With PET-OMAD-S (machine-learned potential), we obtain for ordered PbGe0.5Si2.5 (Cm) (under uniaxial strain of -1% in the [010] direction) a volume per atom of 24.5 A^3/atom.
Calculations on Fe2PtPd (Pmm2) with DFT (PBEsol) yield a volume per atom of 13.3 A^3/atom.
With DFT (r2SCAN), we obtain for Ta5V3N8 (Fmm2) a volume per atom of 10.0 A^3/atom.
With PBE+U, we obtain for MgCoNbO4 (P4122) a volume per atom of 11.6 A^3/atom.